When AlGa2P3Si3 [#8] is calculated with DFT (LDA) (remark: doubtful: it includes the strain energy of another functional's geometry), the energy of mixing from AlSiP and GaSiP in the R3m structure is 1.078 meV/atom.